Calculated properties

SiC (P63mc, hexagonal), B substituting for Si at the C-core basal-plane 90° Shockley partial, 4H polytype, Burgers vector 1/3⟨1-100⟩, line along ⟨11-20⟩, glide plane (0001), core structure: glide set, with the double-period reconstruction, one defect per 12.3 Å of line by HSE06 on r2SCAN geometries (remark: the same calculation in r2SCAN missed its lab check in Si) -> Eb to the dislocation (Eb > 0 attractive), EF − E_VBM = 0.49 eV 1.70 eV, Eb to the dislocation (Eb > 0 attractive), EF − E_VBM = 2.91 eV 0.45 eV
Si (Fd-3m, cubic), K_i at the interstitial-type Frank partial, Burgers vector 1/3⟨111⟩, line along ⟨110⟩, fault plane (111), core structure: 5/7 ring, with every atom fourfold, one defect per 15.4 Å of line by r2SCAN (remark: this method missed its lab check) -> Eb to the dislocation (Eb > 0 attractive), EF − E_VBM = 0.16 eV 2.87 eV, Eb to the dislocation (Eb > 0 attractive), EF − E_VBM = 0.42 eV 3.10 eV
GaAs (F-43m), interstitial Zn at the As core of the 30° Shockley partial, Burgers vector 1/6⟨112⟩, line along ⟨110⟩, glide plane (111), core structure: glide set, with its core atoms paired along the line, one defect per 16.0 Å of line by HSE06 on r2SCAN geometries (remark: the same calculation in r2SCAN missed its lab check in Si) -> Eb to the dislocation (Eb > 0 attractive), EF at midgap, q_core = 0, q_bulk = +2 2.07 eV, dislocation binding energy of the defect with charge 0, positive if attractive 2.27 eV